Computed values

hexagonal GaZr6Sb2 (P-62m) by r2SCAN -> unscreened free-electron (Drude) plasma energy 2.11 eV, minimum unscreened plasma energy over polarizations 1.37 eV, first (lowest) plasmon energy 16.67 eV, −ε1/ε2 at 633 nm 0.19, total solar absorptance of an opaque surface 46 %, visible light transmittance of a 10 nm film 30 %
monoclinic NiCaKCl6 (C2) by r2SCAN+U+rVV10 -> volume per atom 27.5 Å³/atom